Simulation summary

compound; system; method; expectation value of S² (2.2 Å apart); expectation value of S² (2.4 Å apart)
V + Ba system (two neutral atoms in free space); lowest unrestricted SCF solution located; scalar-relativistic r2SCAN; 9.01; 9.15